monoclinic CaMo<sub>2</sub>O<sub>7</sub> (P2<sub>1</sub>, No. 4), substitutional P impurity at the Mo site (P<sub>Mo</sub>) by r2SCAN, against HSE06's band edges -> defect's donor level, below the conduction-band bottom 3.95 eV, defect's acceptor level, above the valence-band top 1.50 eV, defect's deepest level, from the nearer band edge 1.50 eV
Zn3BeSe4 (P-43m), Mo on Zn's site by r2SCAN, against HSE06's band edges -> defect's donor level, below the conduction-band bottom 0.93 eV, defect's acceptor level, above the valence-band top 2.06 eV, defect's deepest level, from the nearer band edge 0.93 eV